SiH(OH)-Si bond cleavage on model Si(100) (edge of a Si10 cage, H caps, etchant: F⁻, solvent: water), 1 M etchant, 3 more waters treated explicitly, associative channel
functional: PBE0-D3(BJ)/SMD//B3LYP-D4
remark: this method missed its lab check
complexation free energy at 25 °C (reactant complex minus separated reactants): 14.9 kJ/mol
free energy of the Si–F bond-forming transition state TS1 relative to the isolated reactants at 25 °C: 57.1 kJ/mol
G(first intermediate, adduct) − G(separated reactants) at 25 °C: 30.2 kJ/mol
relative Gibbs energy ΔG of INT2 (bond cleaved, incoming group bound to the central atom, 25 °C, separated reactants as zero): 38.7 kJ/mol
G(TS3, H transfer) − G(isolated reactants) at 25 °C: 45.3 kJ/mol
ΔG<sub>PC</sub> relative to isolated reactants (T = 25 °C): -20.8 kJ/mol

aqueous oxidation of the Si-Si bond of SiH2(OH)-SiH2BH3⁻ (a cluster model of boron-doped silicon) by H2O2, with 3 extra water molecules treated explicitly, 1 mol L⁻¹ etchant, oxidation via a multistep mechanism
functional: LC-ωPBE-D3(BJ)/SMD//B3LYP-D4
remark: this method missed its lab check
complexation free energy at 25 °C (reactant complex minus separated reactants): 24.5 kJ/mol
Gibbs energy change at 25 °C on going from the separated reactants to transition state 1 (Si-O formation accompanied by 3 H transfers): 106.1 kJ/mol
G(adduct intermediate) − G(separated reactants) at 25 °C: 105.3 kJ/mol
Gibbs free energy of TS2 (Si–O bond formation, Si–Si and O–O bond cleavage, 3 H transfers) relative to the separated reactants at 25 °C: 146.0 kJ/mol
ΔG<sub>PC</sub> relative to isolated reactants (T = 25 °C): -504.1 kJ/mol

Si–C scission (cluster: Si(OH)<sub>3</sub>-CH<sub>3</sub>, model for: low-k OSG, etchant: aq. HF<sub>2</sub>⁻), 1 M etchant, 3 more waters treated explicitly, associative channel
functional: LC-ωPBE-D3(BJ)/SMD//B3LYP-D4
remark: this method missed its lab check
complexation free energy at 25 °C (reactant complex minus separated reactants): 15.9 kJ/mol
free energy of the Si–F bond-forming transition state TS1 relative to the isolated reactants at 25 °C: 76.2 kJ/mol
G(adduct intermediate) − G(separated reactants) at 25 °C: 48.8 kJ/mol
ΔG(isolated reactants → transition state 2) for Si–C cleavage accompanied by H transfer at 25 °C: 158.5 kJ/mol
ΔG<sub>PC</sub> relative to isolated reactants (T = 25 °C): -84.5 kJ/mol

reaction of HF with GeF<sub>3</sub>–SiH<sub>3</sub> (model compound for SiGe) that cleaves the Ge–Si linkage in aqueous solution, 1 M etchant, 3 more waters treated explicitly, associative channel
functional: DLPNO-CCSD(T)/CBS//B3LYP-D4 plus ωB97M-V/SMD solvation
remark: this method missed its lab check
complexation free energy at 25 °C (reactant complex minus separated reactants): 22.9 kJ/mol
activation free energy ΔG‡ from the isolated reactants to TS1 at 25 °C (H transfer with formation of the Ge-F bond): 30.9 kJ/mol
G(adduct intermediate) − G(separated reactants) at 25 °C: 22.5 kJ/mol
Gibbs energy of the second transition state relative to the separated reactants (Ge-O forms, Ge-Si breaks and H transfer, 25 °C): 210.8 kJ/mol
ΔG<sub>PC</sub> relative to isolated reactants (T = 25 °C): 1.3 kJ/mol

cleavage of the Zn–O bond in the Zn(OH)(H<sub>2</sub>O)<sub>2</sub>–OZn(OH)(H<sub>2</sub>O)<sub>2</sub> cluster (a model of In, Ga, Zn or Sn oxide, e.g. IGZO or ITO) by aqueous OH⁻, 3 additional explicit water molecules, 1 M etchant, hydrolysis
functional: ωB97M-V/SMD//B3LYP-D4
remark: this method missed its lab check; includes the metal's uptake of water; the metal may hold too few waters; forms with a further bridge, which can be much lower, were left out
complexation free energy at 25 °C (reactant complex minus separated reactants): -33.7 kJ/mol
Gibbs energy of the transition state relative to the separated reactants (Zn-O forms and Zn-O breaks, 25 °C): 8.3 kJ/mol
ΔG<sub>PC</sub> relative to isolated reactants (T = 25 °C): -20.7 kJ/mol

aqueous cleavage of the Si-H bond of SiH(SiH3)2-H (a cluster model of silicon) by HF with HCl, 1 M pre-complexed etchant, +3 explicit H2O, direct reaction, no adduct formed
functional: r²SCAN-D4/SMD//B3LYP-D4
remark: this method missed its lab check
complexation free energy at 25 °C (reactant complex minus separated reactants): 30.7 kJ/mol
ΔG‡ vs. separated reactants (Si–F formation, Si–H cleavage, 3 H transfers, 25 °C): 86.2 kJ/mol
ΔG<sub>PC</sub> relative to isolated reactants (T = 25 °C): -35.5 kJ/mol

GeH(SiH<sub>3</sub>)<sub>2</sub>-GeH<sub>3</sub> + HF reaction in water (Ge-Ge cleavage, SiGe cluster model), 1 M etchant, +3 explicit H2O, direct reaction, no adduct formed
functional: ωB97M-V/C-PCM//B3LYP-D4
remark: this method missed its lab check
complexation free energy at 25 °C (reactant complex minus separated reactants): 42.7 kJ/mol
Gibbs energy of activation Δ‡G at 25 °C referenced to the separated reactants (Ge–F bond making, Ge–Ge bond breaking, 4 hydrogen transfers): 178.4 kJ/mol
ΔG<sub>PC</sub> relative to isolated reactants (T = 25 °C): 48.8 kJ/mol

aqueous reaction of water with the SiGe model cluster SiH<sub>2</sub>(OH)-Ge(SiH<sub>3</sub>)<sub>3</sub> that breaks the Si–Ge bond, in neat water with 3 additional explicit waters, associative route
functional: r²SCAN-D4/SMD//B3LYP-D4
remark: this method missed its lab check
complexation free energy at 25 °C (reactant complex minus separated reactants): 11.3 kJ/mol
G(first intermediate, adduct) − G(separated reactants) at 25 °C: 45.0 kJ/mol
Gibbs free energy of TS2 (Si–Ge bond cleavage with H transfer) relative to the separated reactants at 25 °C: 49.6 kJ/mol
relative Gibbs energy ΔG of INT2 (bond cleaved, incoming group bound to the central atom, 25 °C, separated reactants as zero): 25.4 kJ/mol
G(TS3, H transfer) − G(isolated reactants) at 25 °C: 26.9 kJ/mol
ΔG<sub>PC</sub> relative to isolated reactants (T = 25 °C): -54.9 kJ/mol

oxidation of the germanium model compound GeH(GeH<sub>3</sub>)<sub>2</sub>–GeH<sub>3</sub> at its Ge–Ge bond by the HO<sub>2</sub>⁻ anion in water, concerted oxidation with 3 additional explicit waters, etchant concentration 1 mol L⁻¹
functional: r²SCAN-D4/SMD//B3LYP-D4
remark: this method missed its lab check
complexation free energy at 25 °C (reactant complex minus separated reactants): 16.3 kJ/mol
Gibbs energy of the transition state relative to the separated reactants (2 Ge-O bonds form, Ge-Ge breaks and O-O breaks, 25 °C): 81.2 kJ/mol
ΔG<sub>PC</sub> relative to isolated reactants (T = 25 °C): -314.8 kJ/mol

water-mediated B–F bond cleavage in aqueous [BF<sub>3</sub>–F]⁻, adduct-free direct route in pure H₂O, 3 explicit waters in addition to the reactants
functional: LC-ωPBE-D3(BJ)/SMD//B3LYP-D4
remark: this method missed its lab check
complexation free energy at 25 °C (reactant complex minus separated reactants): 24.8 kJ/mol
free-energy barrier from the separated reactants for B–O bond formation and B–F bond cleavage at 25 °C: 142.5 kJ/mol
ΔG<sub>PC</sub> relative to isolated reactants (T = 25 °C): 41.2 kJ/mol

Si–O bond cleavage in Si(OH)<sub>3</sub>-OSi(OH)<sub>3</sub> (a cluster model of SiO<sub>2</sub>) by F⁻ in aqueous solution, 1 M etchant, 2 more waters treated explicitly, associative channel
functional: ωB97M-V/C-PCM//B3LYP-D4
remark: this method missed its lab check
complexation free energy at 25 °C (reactant complex minus separated reactants): -26.8 kJ/mol
free energy of the Si–F bond-forming transition state TS1 relative to the isolated reactants at 25 °C: 13.5 kJ/mol
G(adduct intermediate) − G(separated reactants) at 25 °C: -15.8 kJ/mol
free energy of the second transition state (Si–O bond breaking) relative to the isolated reactants at 25 °C: 29.3 kJ/mol
ΔG<sub>PC</sub> relative to isolated reactants (T = 25 °C): 6.7 kJ/mol

Si–O bond cleavage in Si(OSiH<sub>3</sub>)(OH)<sub>2</sub>-OSiH<sub>3</sub> (a cluster model of SiO<sub>2</sub>) by aqueous F⁻ in the presence of NH<sub>4</sub>⁺, explicit solvation by 3 extra waters, 1 molar etchant in preassociated form, associative channel
functional: ωB97M-V/C-PCM//B3LYP-D4
remark: this method missed its lab check
complexation free energy at 25 °C (reactant complex minus separated reactants): 10.5 kJ/mol
free energy of the Si–F bond-forming transition state TS1 relative to the isolated reactants at 25 °C: 40.4 kJ/mol
G(adduct intermediate) − G(separated reactants) at 25 °C: 21.3 kJ/mol
free energy of the second transition state (Si–O bond breaking) relative to the isolated reactants at 25 °C: 64.6 kJ/mol
ΔG<sub>PC</sub> relative to isolated reactants (T = 25 °C): 33.7 kJ/mol

reaction of H<sub>3</sub>PO<sub>4</sub> with SiH<sub>2</sub>(GeH<sub>3</sub>)–GeH<sub>3</sub> (model compound for SiGe) that cleaves the Si–Ge linkage in aqueous solution, 1 M etchant, +3 explicit H2O, direct reaction, no adduct formed
functional: PBE0-D3(BJ)/SMD//B3LYP-D4
remark: this method missed its lab check
complexation free energy at 25 °C (reactant complex minus separated reactants): 27.7 kJ/mol
relative Gibbs free energy of TS1 (Si-O bond making, Si-Ge bond breaking, 25 °C, separated reactants = 0): 118.6 kJ/mol
intermediate free energy referenced to the free reactants (bond broken, entering group bonded to the centre, 25 °C): 104.2 kJ/mol
ΔG<sub>PC</sub> relative to isolated reactants (T = 25 °C): -19.1 kJ/mol

aqueous cleavage of the Si-N bond of Si(NH2)2-NH in the ring Si(NH2)2NH(SiH2NH) (a cluster model of silicon nitride) by water, in neat water with 3 additional explicit waters, associative route
functional: PBE0-D3(BJ)/SMD//B3LYP-D4
remark: this method missed its lab check
complexation free energy at 25 °C (reactant complex minus separated reactants): 8.8 kJ/mol
activation free energy ΔG‡ from the isolated reactants to TS1 at 25 °C (H transfer with formation of the Si-O bond): 66.5 kJ/mol
G(first intermediate, adduct) − G(separated reactants) at 25 °C: -25.3 kJ/mol
free energy of the hydrogen-transfer transition state TS2 with respect to the isolated reactants at 25 °C: -18.5 kJ/mol
ΔG of the second intermediate vs. separated reactants (adduct, 25 °C): -23.0 kJ/mol
ΔG<sub>PC</sub> relative to isolated reactants (T = 25 °C): -99.0 kJ/mol

OH⁻-mediated Si–Ge bond scission in the SiGe model cluster Si(GeH<sub>3</sub>)<sub>2</sub>F-GeH<sub>3</sub> in water, 1 M etchant, 3 more waters treated explicitly, associative channel
functional: PBE0-D3(BJ)/SMD//B3LYP-D4
remark: this method missed its lab check
complexation free energy at 25 °C (reactant complex minus separated reactants): 34.2 kJ/mol
Gibbs energy change at 25 °C on going from the separated reactants to transition state 1 (Si-O formation accompanied by 2 H transfers): 36.9 kJ/mol
G(first intermediate, adduct) − G(separated reactants) at 25 °C: -14.4 kJ/mol
relative Gibbs energy ΔG of INT2 (bond cleaved, incoming group bound to the central atom, 25 °C, separated reactants as zero): -8.9 kJ/mol
G(TS3, H transfer) − G(isolated reactants) at 25 °C: -5.5 kJ/mol
ΔG<sub>PC</sub> relative to isolated reactants (T = 25 °C): -76.6 kJ/mol

splitting of the Si–Br bond in SiH<sub>2</sub>(SiH<sub>3</sub>)–Br (a cluster mimicking Si after halogen-based etching) on reaction with HF under aqueous conditions, 1 M etchant, 3 more waters treated explicitly, associative channel
functional: ωB97M-V/C-PCM//B3LYP-D4
remark: this method missed its lab check
complexation free energy at 25 °C (reactant complex minus separated reactants): 29.2 kJ/mol
G(adduct intermediate) − G(separated reactants) at 25 °C: 6.1 kJ/mol
ΔG<sub>PC</sub> relative to isolated reactants (T = 25 °C): -13.5 kJ/mol